First-principles data

Crystal & Symmetry & System & Theory & Remark & Carbon-13 contact hyperfine coupling [MHz] & Anisotropic ¹³C HFC A_aniso (A∥ = A_iso + 2A_aniso) [MHz] & ∫(ρ↑ − ρ↓) dV over the atom's Voronoi cell [electrons] \\
\hline
4H-SiC & P63mc & vacancy of Si next to interstitial H, 4H polytype, charge 0, spin 3/2, on the hexagonal site of Si, about C3v symmetry, nucleus: C with 4 Si at 1.88 to 1.89 Å, 2.91 Å from the atom with the most spin, mean of 3 alike & PBEsol on HSE06 geometries & a state with opposed spins is lower; not HSE06's ground state & 4.62 & 1.82 & 0.051 \\